Calculated properties

Crystal & Symmetry & Case & Method & Result \\
\hline
CdGa4SSb4 & R3m & - & r2SCAN meta-GGA & lattice contribution to the thermal conductivity at room temperature, maximized over direction (Boltzmann equation, r2SCAN functional) 13.78 W/mK \\
O8Sb3Sm8 & C2/m & (100) face & r2SCAN meta-GGA & E_surf 0.89 J/m² \\
AgAl3Sb2Te2 & P-4m2 & - & r²SCAN, static, by perturbation theory & static SHG d_max (parallel polarizations) 54.23 pm/V; powder-averaged static SHG coefficient 39.69 pm/V \\
BaLiSb & P63/mmc & - & r²SCAN+rVV10 & formation energy -1.15 eV per atom \\
Al3Sm2Tc & P63/mmc & - & r2SCAN meta-GGA & electron–phonon coupling constant times mean square phonon energy in r2SCAN 117 meV²; ω_log (r2SCAN) 14.9 meV \\
Ag3PSe4 & Pmn21 & temperature: 300 & PET-MAD, anharmonic (SCPH), static frequency at 300 K, on a structure that the potential relaxed and DFT didn't & static frequency of the lowest Γ-point optical phonon at room temperature from SCPH with a machine-learned potential 19 cm⁻¹ \\
Na2ZnBr4 & Pnma & - & HSE06 hybrid DFT & calculated smallest direct band-gap energy Eg,dir 5.06 eV; calculated Eg (with SOC) 4.89 eV; mass density 3.32 g/cm3; formation energy ΔEcp relative to the most competing phases -14 meV atom⁻¹ \\
Sr3Ga4O9 & Cmm2 & - & HSE06 hybrid DFT & net spin moment 0.00 Bohr magnetons per atom \\